DFT results

Q: What does LDA give for a 2D form of GeBiInTe4 (biaxial strain ε_∥ = +0.5%)?
A: The conduction-band effective mass is 0.24 m_e.

Task: estimate the rVV10 result for Rb2MnS2 (Ibam) (on the lattice of Rb2MnSe2).
Answer: total magnetic moment per atom 1.00 μB per atom

Task: estimate the PBE result for TaWO4 (Cmmm) (remark: doubtful: it includes the strain energy of another functional's geometry).
Answer: ΔE_f -2.29 eV per atom

Q: What does r2SCAN give for W4Ag3 (Fmm2) (-4.5% strain along [001], no Poisson relaxation) (remark: doubtful)?
A: The energy difference ΔE with respect to the unstrained lattice is 34.14 meV per atom.